First-principles data

- orthorhombic V2Ru3Si (Cmmm): DFT-r2SCAN elastic constant C44 138 GPa, elastic constant C55 141 GPa, elastic constant C66 125 GPa
- cubic Tb4Rh7Sb6 (Im-3m): DFT-r2SCAN elastic constant C11 199 GPa, elastic constant C12 98.2 GPa, elastic constant C44 67.6 GPa
- AgBiPtS3 (P212121): DFT-r2SCAN elastic constant C11 40.8 GPa, elastic constant C12 30.9 GPa, elastic constant C13 41.7 GPa, elastic constant C22 86.0 GPa, elastic constant C23 38.7 GPa, elastic constant C33 78.2 GPa
- tetragonal La2ZnGa7 (P-4m2): DFT-r2SCAN elastic constant C11 96.8 GPa, elastic constant C12 63.3 GPa, elastic constant C13 59.4 GPa, elastic constant C33 125 GPa, elastic constant C44 53.9 GPa, elastic constant C66 41.6 GPa